First-principles data

CuAl$_{2}$ (I4/mcm), vanadium replacing copper by PBEsol on r2SCAN geometries (remark: not checked against measurements) => solution energy of V relative to bulk V and bulk Cu 1.24 eV
clean m-HfO$_{2}$($\bar{1}$11), N atom (in C4H12NSi; bonded to 2 C and Si, and to Hf of the surface) of the adsorbed product of the step SiH2(NEt2)2 → SiH2(NEt2)* + NEt2*, coverage 0.76 per nm² by r2SCAN ΔSCF on r2SCAN+rVV10 geometries (remark: not checked against measurements; the product may have lower forms) => N 1s XPS binding-energy shift relative to N bonded to 2 C and Si in gaseous bis(diethylamino)silane (BDEAS) 0.80 eV, initial-state part of the N 1s shift (relative to N bonded to 2 C and Si in gaseous SiH2(NEt2)2) 1.99 eV, final-state (screening) part of the N 1s shift (relative to N bonded to 2 C and Si in gaseous SiH2(NEt2)2) -1.19 eV
Zn$_{2}$SnO$_{4}$ (P4$_{1}$22), lithium replacing zinc ($\mathrm{Li_{Zn}}$), on the 4a site with 6 O neighbours at a mean 2.12 Å by DD-RSH-CAM (remark: this method missed its lab check on levels) => ZPL of the conduction-band-to-defect transition (initial charge state 0) 2.86 eV, relaxation energy E$_{rel}$ (electron capture, initial charge 0) 1.46 eV, ⟨ħω⟩ (e⁻ capture, initial q = 0) 49 meV, lower bound on the electron–phonon coupling strength (Huang–Rhys S) for electron capture at defect charge 0 29.7, classical ΔE$_{b}$ for nonradiative electron capture at charge 0 0.34 eV, peak emission energy E$_{em}$ for electron capture at charge 0 (if radiative) 1.40 eV
gallium zinc oxide (amorphous, 2 Ga per 1 Zn), O atom (bonded to 3 Ga at 1.84 to 1.89 Å) (the higher in coupling of 2 such), defect-free, quenched sample 3 by r2SCAN with semicore states (remark: such values missed their lab check; a learned potential made the glass) => oxygen-17 quadrupolar coupling C_Q 5.88 MHz
indium gallium oxide (amorphous, 2 In per 1 Ga), Ga atom (neighbours O at 1.86, 1.88, 1.91, 1.96 and 2.04 Å; nearest metal In at 2.99 Å; 1.99 Å from the defect) at an O vacancy (charge +2; the missing O was bonded to 2 In and 1 Ga; nearest metals Ga at 2.0 Å, In at 2.0 Å, In at 2.5 Å, In at 3.4 Å and In at 3.4 Å) by LAK on r2SCAN geometries (remark: such values missed their lab check; a learned potential made the glass) => gallium-71 quadrupolar coupling C_Q -16.4 MHz, EFG tensor asymmetry 0.54
V_O + Cl near the HfO$_{2}$/Si(001) interface, 0.3 Å into the amorphous HfO2 from interface 1, the upper (001) face of Si against HfO2 by HISS (remark: one site in one model; shallow levels aren't counted; the defect moves or rebonds away from this site; includes a wider rearrangement of the stack) => stable charge state throughout the Si band gap 1 e
Ni$_{3}$Si (Pm$\bar{3}$m), $\mathrm{S_{i}}$ diffusion, at the highest saddle for diffusion in three dimensions, S next to 6 Ni, host Ni displaced off the lattice sites by DFT-r2SCAN => lower vibrational energy ħω of S perpendicular to the migration path (host atoms fixed) 41 meV, vibrational quantum of S for the higher of two modes orthogonal to the reaction coordinate (rigid host) 69 meV
indium zinc oxide (amorphous, 1 In per 3 Zn), O atom (bonded to 4 Zn at 1.86 to 2.04 Å), defect-free, quenched sample 7 by LAK on r2SCAN geometries (remark: such values missed their lab check; a learned potential made the glass) => oxygen-17 quadrupolar coupling C_Q 1.57 MHz
hydrolytic cleavage of the aluminum–nitrogen bond of the AlN model compound AlCl2(H2O)-NHAl(OH)2(H2O) by H2O in an aqueous medium, 3 further explicit waters, in pure water, hydrolysis by LC-ωPBE-D3(BJ)/SMD//B3LYP-D4 (remark: this method missed its lab check; the change with temperature is unreliable; the metal has fewer neighbors than in many solids, so may react far more easily than its film; the metal may hold too few waters; ωB97M-V's barriers on metals are below measured ones; forms with a further bridge, which can be much lower, were left out) => log10(k$_{Eyring}$/s⁻¹) per bond at 80 °C in pure water 3.1, log10(k$_{Eyring}$/s⁻¹) per bond at 160 °C in pure water 4.3
CH$_{3}$CH$_{2}$OH* dissociation to CH$_{3}$CHOH* and H* on Rh(111) with 1.9 preadsorbed methylcyclopentadienyl groups per nm², 1.57 nm² cell by RPBE//rev-vdW-DF2 (remark: any barrier to entering the layer is left out) => TS energy vs. gas-phase reactant 1.09 eV
GaMe3 adsorbed on GaAs(100)-(2×2), ending in As-S pairs, coverage 0.78 per nm², intact by rev-vdW-DF2//r2SCAN+rVV10 (remark: not checked against measurements; at best metastable, as a reacted form is lower in r2SCAN+rVV10) => adsorption energy, defined as E(adsorbate/surface) − E(surface) − E(free adsorbate) -0.73 eV
amorphous In-Ga oxide (In:Ga = 1:1), O atom (bonded to 2 In and 1 Ga; 3.33 Å from the defect) at an O vacancy holding one H (charge -1; as H on metal; the missing O was bonded to 1 In and 3 Ga; nearest metals In at 1.5 Å, Ga at 1.7 Å, Ga at 2.1 Å, Ga at 2.7 Å and Ga at 3.0 Å) by DFT-r2SCAN (remark: such values missed their lab check; a learned potential made the glass; metals trap two of the electrons, and in HSE06 such forms are almost never as stable as charge +1; includes a lasting rearrangement of the glass) => oxygen-17 quadrupolar coupling C_Q 4.15 MHz, EFG tensor asymmetry 0.25